DFT results

Task: estimate the HSE result for an arsenic substitutional on oxygen in monoclinic hafnium dioxide (No. 14) (charge 0, spin 1/2, on the O site with 3 Hf at a mean 2.08 Å, about C1 symmetry, nucleus: Hf with 6 O at 2.02 to 2.24 Å and 1 As at 2.79 Å, 2.79 Å from the atom with the most spin) (remark: this charge is never the stable one; the isotropic part lacks core polarization).
Answer: ¹⁷⁷Hf Fermi contact hyperfine interaction 25.4 MHz and ¹⁷⁷Hf anisotropic hyperfine parameter b (A∥ = a + 2b) 2.86 MHz